trigonal ZrVCSi (P-3m1); optB88-vdW; electronic density of states near the Fermi level (within about 0.2 eV): 0.443 states/eV per atom
tetragonal MgZnS2 (I-42d), uniaxially strained by +2% along [110]; DFT-HSE06; lowest ω_opt(Γ) (< 0 if imaginary): 104.9 cm-1